1. tetragonal Al₃Os₂ (I4/mmm, #139): r²SCAN + defect scattering theory (remark: not checked against measurements) dilute-limit residual resistivity increase per at.% of excess Os, off-stoichiometry accommodated by Os antisites on the Al 2a sublattice 57.5 μΩ·cm